First-principles data

r²SCAN+rVV10 run on SF6 on clean W(110), coverage 0.88 per nm², intact (remark: at best metastable, as a reacted form is lower in r2SCAN+rVV10) finished: minimum non-bonding separation of adsorbate F from surface W = 3.25 Å, maximum adsorption-induced S–F bond length change = 0.009 Å